[PBEsol] rutile-structured TiO₂ with Ti-site Hf substitution (2 in 8 f.u.), P1, one SQS, σ_ij = 0 (remark: not checked against measurements): minimum Γ-point optical phonon wavenumber (24-atom cell, without LO/TO splitting) = 55 cm⁻¹, maximum zone-center optical frequency ω_max for the 24-atom cell excluding LO-TO splitting = 813 cm⁻¹
[B3LYP-D4/C-PCM] first transition state in the aqueous oxidation of the Ge-H bond of Ge(GeH3)F2-H (a cluster model of germanium) by H2O2, 3 further explicit waters, etchant at 1 mol/L, multistep oxidation; at this point: Ge-O forms and 2 H transfers: Ge-H bond distance (bond to the leaving group) = 1.535 Å, magnitude of the imaginary wavenumber = 592 cm⁻¹, Ge-O distance (forming bond) = 2.024 Å, angle between the incoming and leaving groups at the reaction center = 91 °
[rev-vdW-DF2//r2SCAN+rVV10] α-AlF3(01-12) with one added AlF3 unit, reaction AlI2* + F* + HI(g) → AlI3* + HF(g) at the added Al atom (originally bonded to 5 F), 1.92 nm² cell (remark: not checked against measurements; a state may be metastable): ΔE of ligand uptake = 0.56 eV
[r2SCAN-D4//ωB97X-D3(BJ)] the gas-phase dissociative ionization e⁻ + PtOBr → PtO + Br⁺ + 2 e⁻ (remark: not checked against measurements; a ground state's spin is unsure): 0 K thermochemical threshold energy = 14.85 eV
[rev-vdW-DF2] monoclinic VBr₂ (No. 12) (remark: open d shells are described poorly without a U; only collinear orders in a small cell were searched): M_tot per f.u. = 0.00 μ_B, highest magnetic moment on any atom = 2.60 μ_B
[ωB97X-D3(BJ)] reactant complex (RC) for the ligand-exchange reaction Ta(CH₃)₃Cl₂ + AlH₃ → TaH(CH₃)₂Cl₂ + AlH₂(CH₃) in the gas phase, 2S+1 = 1: r(Ta–C) of the scissile bond = 2.15 Å, MBO of the Ta–C bond that breaks in the reaction = 1.15, r(Al–H) of the scissile bond = 1.68 Å, MBO of the Al–H bond that breaks in the reaction = 0.42, r(Ta–H) for the bond made in the reaction = 1.90 Å, MBO of the Ta–H bond that forms in the reaction = 0.48
[HSE06] monoclinic HfZrO₄ (No. 7), C replacing O (C_O), polar orthorhombic phase, Hf and Zr in alternate (001) planes, charge -1, spin 1/2, on the O site with 2 Hf and 2 Zr at a mean 2.19 Å, about C1 symmetry, nucleus: C with 2 Hf at 2.14 to 2.23 Å and 2 Zr at 2.19 to 2.21 Å, part of the defect and with the most spin (remark: this charge is never the stable one): isotropic HFCC for ¹³C = 28.8 MHz, ¹³C anisotropic hyperfine parameter b (A∥ = a + 2b) = 58.2 MHz, spin density integrated over the atom's Voronoi cell = 0.669 electrons, site-projected net spin of s character (PAW sphere) = 0.016 electrons, integrated p spin density inside the atomic PAW sphere = 0.338 electrons
[transition-state theory on HSE06-D3(BJ)//r2SCAN+rVV10] a-SiO₂ (4.1 OH/nm²), reaction O-H* + SiMe3(NEt2) → O-SiMe3* + HNEt2 (SiMe3(NEt2) = (diethylamino)trimethylsilane), 1.45 nm² supercell, gas pressure 10 Pa (remark: r2SCAN+rVV10 missed its lab check on sticking probabilities; one patch of a glass that a learned potential made; the adsorbed and transition states count from slightly different forms of the surface; the reference surface relaxed to a lower form; the slab has a lower form): log10 of the net rate per site in s⁻¹ at 150 °C, ignoring competing reactions = 3.2, log10 of the net rate per site in s⁻¹ at 250 °C, ignoring competing reactions = 2.0, log10 of the net rate per site in s⁻¹ at 350 °C, ignoring competing reactions = 1.2, log10 of the net rate per site in s⁻¹ at 450 °C, ignoring competing reactions = 0.6